formula & symmetry & system & method & result \\
\hline
Fe$_3$SbO$_7$ & R3m & - & PBE & spin polarization around the Fermi energy -3.87 %; largest single-site spin moment (m$_{max}$) 3.934 μ_B \\
BaYAgCuO5 & P4mm & +1% biaxial strain in the (001) plane & PBE & spin polarization around the Fermi energy -5.19 %; largest single-site spin moment (m$_{max}$) 0.172 μ_B; strain energy per atom 2.054 meV per atom; direction-averaged in-plane stress σ$_{ip}$ (positive for tension) 2.592 GPa \\